r2SCAN+D3(BJ)-ATM predicts that the (001) surface of Mg2PdSn2 (I41/amd) (4.9 Å film) (remark: doubtful) has an electron work function of 3.96 eV.